{"compound": "VNb4N5", "space_group": "P-6m2", "method": "LDA", "volume [Å³/atom]": 10.1}
{"compound": "CaCuAl6", "space_group": "P4/mmm", "method": "PBEsol", "phonon-limited resistivity at 300 K [μΩ cm]": 12.6}
{"compound": "PbInTe", "space_group": "R-3m", "system": "fixed InGeTe cell", "method": "rVV10", "remark": "without LO-TO splitting", "highest zone-center phonon frequency [cm-1]": 196}
{"compound": "KSbTe2", "space_group": "P4mm", "method": "PET-OMat-S (machine-learned potential)", "lowest optical phonon at the zone centre (negative if imaginary) [cm⁻¹]": -93.53}
{"compound": "ordered MgSe0.5Te0.5", "space_group": "I-42d", "method": "PBEsol", "lowest optical phonon at the zone centre (negative if imaginary) [cm⁻¹]": 58.54, "mean lattice thermal conductivity at 300 K [W/(m K)]": 7.188, "lattice thermal conductivity across the c axis at 300 K [W/(m K)]": 7.218, "lattice thermal conductivity along the c axis at 300 K [W/(m K)]": 7.129, "mean lattice thermal conductivity at 300 K with a single isotope of each element [W/(m K)]": 7.421}
{"compound": "NaGeAs", "space_group": "R3m", "method": "PBEsol", "bulk modulus [GPa]": 37}
{"compound": "MoWS3Se", "space_group": "P3m1", "system": "under 1 GPa", "method": "r2SCAN+D3(BJ)", "lattice constant a [Å]": 3.192, "lattice constant c [Å]": 12.34, "density [g/cm³]": 6.936, "mean distance to the nearest neighbour [Å]": 2.422, "shortest distance from W to its first shell of neighbours [Å]": 2.401, "longest distance from W to its first shell of neighbours [Å]": 2.516}
{"compound": "Ir5Ta", "space_group": "Cmmm", "system": "(001) biaxial strain, ε = +1.5%", "method": "SevenNet-0 (machine-learned potential)", "remark": "without LO-TO splitting", "highest zone-center phonon frequency [cm-1]": 147}